Computed values

ωB97X-D3(BJ) run on product complex of the gas-phase protolysis RuCp2 + HCl → RuCpCl + CpH, spin-zero state finished: molar entropy at 298 K and 1 bar referenced to the isolated reactants = -125.4 J/(mol K), Σq_Hirshfeld (atoms of reactant 1) = 0.31 e
HSE06 ΔSCF on r2SCAN+rVV10 geometries run on amorphous HfO2 with 6.7 OH groups/nm², N atom (bonded to H and 2 C; donating an H bond to O) of intact adsorbed imidazole, adsorbed at an areal density of 0.84/nm² (remark: not checked against measurements; one small patch, and a learned potential made the glass) finished: core-level N 1s binding-energy shift (relative to N bonded to H and 2 C in gaseous imidazole) = -0.83 eV
r2SCAN run on substitutional H on an O site (H_O) in low-density amorphous InGaZnO4 (5.24 g/cm³), q = -1, H–Ga = 1.62 Å, H–In = 2.31 Å, nearest O at 2.78 Å from H (remark: a learned potential made the glass; this method's wavenumbers just missed their lab check) finished: frequency of the highest harmonic H mode = 1646 1/cm, QB(H) = -0.48 e
ωB97X-D3(BJ) run on gaseous InCl2I⁻, doublet, anion of: dichloroiodoindium finished: Hirshfeld charge on In = 0.21 e, q_Hirshfeld per Cl atom = -0.41 e, Hirshfeld charge on I = -0.38 e, Hirshfeld spin density on In = 0.64, Hirshfeld ρs per Cl atom = 0.10, Hirshfeld spin density on I = 0.16
HSE06 on r2SCAN geometries run on a-InGaZnO (In:Ga:Zn = 2:1:2), O atom (bonded to 3 In and 1 Zn; 3.96 Å from the defect) at an O vacancy (charge +2; the missing O was bonded to 1 Ga and 3 Zn; nearest metals Ga at 2.1 Å, Zn at 2.2 Å, Zn at 2.3 Å, Zn at 2.7 Å and Zn at 3.2 Å) (remark: such values missed their lab check; a learned potential made the glass; includes a lasting rearrangement of the glass; the sign means little, as η is near 1) finished: ¹⁷O quadrupolar coupling constant C_Q = -2.06 MHz
r2SCAN run on amorphous In-Ga-Zn oxide (In:Ga:Zn = 5:1:6), O atom (neighbours Zn at 1.98 Å (which has 4 O), Zn at 1.99 Å (5 O), Zn at 2.04 Å (4 O), In at 2.20 Å (5 O); 2.46 Å from the defect) at interstitial H (charge 0; as H on metal; nearest metals Zn at 1.7 Å, In at 2.5 Å, Zn at 3.1 Å, In at 3.1 Å and In at 3.3 Å) (remark: a learned potential made the glass; the structure isn't a minimum in HSE06; this form is never the stable one in HSE06) finished: s-channel spin population in the atom's projector augmented-wave sphere = 0.005 electrons, p-electron spin moment of the atom within its PAW sphere = 0.109 electrons
PBEsol run on cluster of 6 Ru atoms on the bare GaN(10-10) surface, unreacted with the surface (remark: the same calculation in r2SCAN+rVV10 missed its lab check; a larger cell may hold a lower, longer shape; the flat form isn't level) finished: energy of the heaped or upright form less the flat-lying form = 0.26 eV
r2SCAN-D4//ωB97X-D3(BJ) run on the gas-phase ligand exchange Si(CH3)4 + BH3 → SiH(CH3)3 + BH2CH3 (remark: not checked against measurements) finished: Δ‡H at 298 K (singlet PES, referenced to separated reactants) = 39.5 kJ/mol